First-principles data

With DFT-PBE, we obtain for A15 Nb3Al (Pm-3n) a volume of 17.5 Å³/atom. With DFT-PBEsol, we obtain for Fe2Pt3Ni3 (P-4m2) (-3% biaxial strain in the (001) plane) a volume of 12.2 Å³/atom.